DFT results

rocksalt tin antimonide [Fm-3m, No. 225], structure optimized with r2SCAN / r²SCAN (remark: without dispersion, so weakly bound layers or chains may lie too far apart) / ballistic conductance per unit area across the (001) plane: 0.665 ×10¹⁵ S/m² / ballistic conductance per unit area across the (110) plane: 0.766 ×10¹⁵ S/m² / ballistic conductance per unit area across the (111) plane: 0.820 ×10¹⁵ S/m²
B19 Mg0.5Cd0.5, r2SCAN-relaxed structure, b < a < c / r²SCAN / ballistic conductance per unit area across the (111) plane: 0.605 ×10¹⁵ S/m²
Nb7B6C3 [Cmmm, No. 65], r2SCAN cell and atomic positions, with b > c > a / r2SCAN + spin-orbit coupling / ballistic conductance per unit area across the (001) plane: 0.336 ×10¹⁵ S/m² / ballistic conductance per unit area across the (100) plane: 0.349 ×10¹⁵ S/m² / ballistic conductance per unit area across the (010) plane: 0.170 ×10¹⁵ S/m² / ballistic conductance per unit area across the (110) plane: 0.348 ×10¹⁵ S/m² / ballistic conductance per unit area across the (101) plane: 0.337 ×10¹⁵ S/m² / ballistic conductance per unit area across the (011) plane: 0.335 ×10¹⁵ S/m²
β-MoB [Cmcm] / GGA-PBEsol (remark: not checked against measurements) / ballistic conductance per unit area across the (111) plane: 1.07 ×10¹⁵ S/m² / orientation-averaged ballistic conductance per unit area: 1.06 ×10¹⁵ S/m²
SrPt3Al2 [P6/mmm], r2SCAN structure / r2SCAN + spin-orbit coupling / ballistic conductance per unit area across the (0001) plane: 0.676 ×10¹⁵ S/m² / ballistic conductance per unit area across the (10-10) plane: 0.217 ×10¹⁵ S/m² / ballistic conductance per unit area across the (11-20) plane: 0.229 ×10¹⁵ S/m² / ballistic conductance per unit area across the (10-11) plane: 0.566 ×10¹⁵ S/m²
LaPtIn [P-62m, No. 189], structure optimized with r2SCAN / GGA-PBEsol / ballistic conductance per unit area across the (0001) plane: 0.475 ×10¹⁵ S/m² / ballistic conductance per unit area across the (10-10) plane: 0.338 ×10¹⁵ S/m² / ballistic conductance per unit area across the (11-20) plane: 0.337 ×10¹⁵ S/m² / ballistic conductance per unit area across the (10-11) plane: 0.452 ×10¹⁵ S/m²
YCoGe2 [Cmcm, No. 63], geometry optimized at the r²SCAN level, axis convention c < a < b / GGA-PBEsol / ballistic conductance per unit area across the (001) plane: 0.701 ×10¹⁵ S/m² / ballistic conductance per unit area across the (100) plane: 0.603 ×10¹⁵ S/m² / ballistic conductance per unit area across the (010) plane: 0.314 ×10¹⁵ S/m² / ballistic conductance per unit area across the (110) plane: 0.592 ×10¹⁵ S/m² / ballistic conductance per unit area across the (101) plane: 0.667 ×10¹⁵ S/m² / ballistic conductance per unit area across the (011) plane: 0.687 ×10¹⁵ S/m²
Rh2Si [Pnma, No. 62], r2SCAN-relaxed structure, b < a < c / r²SCAN / ballistic conductance per unit area across the (111) plane: 0.517 ×10¹⁵ S/m²
LaAu2 [P6/mmm, No. 191], structure optimized with r2SCAN / LAK (remark: the lattice has imaginary phonons at 295 K in one or more functionals) / ballistic conductance per unit area across the (0001) plane: 0.484 ×10¹⁵ S/m² / ballistic conductance per unit area across the (10-10) plane: 0.644 ×10¹⁵ S/m² / ballistic conductance per unit area across the (11-20) plane: 0.660 ×10¹⁵ S/m² / ballistic conductance per unit area across the (10-11) plane: 0.600 ×10¹⁵ S/m²
Nb2SnC MAX phase [P63/mmc] / GGA-PBEsol (remark: not checked against measurements) / ballistic conductance per unit area across the (0001) plane: 0.479 ×10¹⁵ S/m² / ballistic conductance per unit area across the (10-10) plane: 0.751 ×10¹⁵ S/m² / ballistic conductance per unit area across the (11-20) plane: 0.741 ×10¹⁵ S/m² / ballistic conductance per unit area across the (10-11) plane: 0.745 ×10¹⁵ S/m² / orientation-averaged ballistic conductance per unit area: 0.678 ×10¹⁵ S/m²
LaAuIn [P-62m, No. 189], structure optimized with r2SCAN / HSE / ballistic conductance per unit area across the (0001) plane: 0.385 ×10¹⁵ S/m² / ballistic conductance per unit area across the (10-10) plane: 0.196 ×10¹⁵ S/m² / ballistic conductance per unit area across the (11-20) plane: 0.194 ×10¹⁵ S/m² / ballistic conductance per unit area across the (10-11) plane: 0.353 ×10¹⁵ S/m²
Ti2Pd3 [Cmcm, No. 63], r2SCAN-relaxed structure, c < b < a / GGA-PBEsol / ballistic conductance per unit area across the (001) plane: 0.499 ×10¹⁵ S/m² / ballistic conductance per unit area across the (100) plane: 0.392 ×10¹⁵ S/m² / ballistic conductance per unit area across the (010) plane: 0.460 ×10¹⁵ S/m² / ballistic conductance per unit area across the (110) plane: 0.457 ×10¹⁵ S/m² / ballistic conductance per unit area across the (101) plane: 0.496 ×10¹⁵ S/m² / ballistic conductance per unit area across the (011) plane: 0.491 ×10¹⁵ S/m²
L12 ScRh3 / LAK (remark: not checked against measurements) / ballistic conductance per unit area across the (001) plane: 1.00 ×10¹⁵ S/m² / ballistic conductance per unit area across the (110) plane: 0.962 ×10¹⁵ S/m² / ballistic conductance per unit area across the (111) plane: 0.966 ×10¹⁵ S/m² / orientation-averaged ballistic conductance per unit area: 0.977 ×10¹⁵ S/m²
La3Ni3Zn [Cmcm, No. 63], relaxed using the r2SCAN functional, a the shortest axis and c the longest / r²SCAN / ballistic conductance per unit area across the (001) plane: 0.340 ×10¹⁵ S/m² / ballistic conductance per unit area across the (100) plane: 0.441 ×10¹⁵ S/m² / ballistic conductance per unit area across the (010) plane: 0.292 ×10¹⁵ S/m² / ballistic conductance per unit area across the (110) plane: 0.424 ×10¹⁵ S/m² / ballistic conductance per unit area across the (101) plane: 0.438 ×10¹⁵ S/m² / ballistic conductance per unit area across the (011) plane: 0.328 ×10¹⁵ S/m²
antiperovskite La3InN [Pm-3m, No. 221], structure optimized with r2SCAN / LAK (remark: without dispersion, so weakly bound layers or chains may lie too far apart) / ballistic conductance per unit area across the (001) plane: 0.274 ×10¹⁵ S/m² / ballistic conductance per unit area across the (110) plane: 0.290 ×10¹⁵ S/m² / ballistic conductance per unit area across the (111) plane: 0.300 ×10¹⁵ S/m²
Pd2Tl [Pnma, No. 62], r2SCAN-relaxed structure, b < a < c / GGA-PBEsol / ballistic conductance per unit area across the (001) plane: 0.616 ×10¹⁵ S/m² / ballistic conductance per unit area across the (100) plane: 0.324 ×10¹⁵ S/m² / ballistic conductance per unit area across the (010) plane: 0.531 ×10¹⁵ S/m² / ballistic conductance per unit area across the (110) plane: 0.474 ×10¹⁵ S/m² / ballistic conductance per unit area across the (101) plane: 0.437 ×10¹⁵ S/m² / ballistic conductance per unit area across the (011) plane: 0.593 ×10¹⁵ S/m²